DFT results

WC (tungsten carbide) [P-6m2, #187], free-standing 1.86 nm diameter [2-1-10] nanowire, longitudinal transport at 300 K, one 76-atom W38C38 unit per period, from projections onto atom-centered spheres by r2SCAN (remark: magnetic here, unlike the bulk, perhaps spuriously) -> fraction of the ballistic conductance carried by undercoordinated atoms 65.0 %
Cu (copper) [Fm-3m, #225], free-standing 1.14 nm thick (110) film, 9-atomic-layer slab, ordered Cl adsorption on the top side at 5.5 × 10¹⁴ atoms/cm², conduction along [1-10] at 300 K, site-projected within atomic spheres by r2SCAN -> proportion of the total ballistic conductance G_bal in the chlorine adlayer 1.7 %, fraction of the ballistic conductance carried by layer 1 from the top 9.7 %, fraction of the ballistic conductance carried by layer 2 from the top 9.8 %, fraction of the ballistic conductance carried by layer 3 from the top 11.3 %, fraction of the ballistic conductance carried by layer 4 from the top 11.0 %, fraction of the ballistic conductance carried by layer 5 from the top 11.6 %
NiSi (nickel monosilicide) [Pnma, #62], free-standing 1.28 nm thick (100) film, 20 atomic layers, Si termination top and bottom, bulk-truncated d12(Si–Ni) = 0.87 Å, ordered N adatoms (5.4 nm⁻²) on the top face only, 300 K, I ∥ [010], site-projected within atomic spheres by r2SCAN (remark: partly reconstructed from the ideal cut; magnetic here, unlike the bulk, perhaps spuriously; functionals differ widely on its moments) -> relative contribution of atomic layer 12 from the top (silicon) to the ballistic conductance 1.4 %, relative contribution of atomic layer 13 from the top (silicon) to the ballistic conductance 1.4 %, relative contribution of atomic layer 14 from the top (nickel) to the ballistic conductance 6.8 %, relative contribution of atomic layer 15 from the top (nickel) to the ballistic conductance 5.6 %, relative contribution of atomic layer 16 from the top (silicon) to the ballistic conductance 1.9 %, relative contribution of atomic layer 17 from the top (silicon) to the ballistic conductance 1.6 %
MoSi2 (molybdenum disilicide) [I4/mmm, #139], free-standing 0.59 nm thick (101) film, 6 atomic layers, Si termination top and bottom, bulk-truncated d12(Si–Mo) = 0.99 Å, ordered N adatoms (7.4 nm⁻²) on the top face only, 300 K, I ∥ [010], site-projected within atomic spheres by r2SCAN (remark: partly reconstructed from the ideal cut; magnetic here, unlike the bulk, perhaps spuriously; functionals differ widely on its moments) -> proportion of the total ballistic conductance G_bal in the nitrogen adlayer 6.0 %, relative contribution of atomic layer 1 from the top (silicon) to the ballistic conductance 2.6 %, relative contribution of atomic layer 2 from the top (molybdenum) to the ballistic conductance 49.8 %, relative contribution of atomic layer 3 from the top (silicon) to the ballistic conductance 3.1 %, relative contribution of atomic layer 4 from the top (silicon) to the ballistic conductance 2.2 %, relative contribution of atomic layer 5 from the top (molybdenum) to the ballistic conductance 27.4 %